Calculated properties

[optB88-vdW//rev-vdW-DF2] reaction H2* → 2 H* on Si-terminated HfSi(210) (axes b < c < a) (remark: not checked against measurements): reaction energy (each species adsorbed separately) = -0.05 eV
[CCSD(T)//ωB97X-D3(BJ)] gas-phase dissociative ionization e⁻ + SiMe2(OMe)2 → SiMe2(OMe) + OCH3⁺ (rearranged) + 2 e⁻ (remark: not checked against measurements): thermochemical threshold energy at 0 K = 12.42 eV